First-principles data

We ran r²SCAN on sodium hexatitanate (#12) and found that its single-crystal elastic constant C46 is -2.3 GPa. When Co₅Al (#65) is calculated with r²SCAN, the Vzz(Al) is -0.25 ×10²¹ V/m², the Al-site field-gradient asymmetry parameter is 0.59, the Al quadrupolar coupling magnitude is 0.885 MHz and the highest ν_NQR(Al) is 0.251 MHz. We ran r²SCAN on Li₂CaAu₂As₂ (#166) and found that its mean atomic volume is 18.7 Å³/atom. We ran r²SCAN+rVV10 shifted to the HSE06 gap on K₂PaNp₂Se₆ (#12) and found that its long-wavelength limit of the optical refractive index n∞ is 2.31, its high-frequency dielectric constant ε∞ is 5.33, its 589 nm refractive index is 2.56, its long-wavelength refractive-index anisotropy is 0.346, its refractive-index anisotropy at 589 nm is 0.604 and its energy at which direct absorption first reaches 1 per micrometre is 2.19 eV.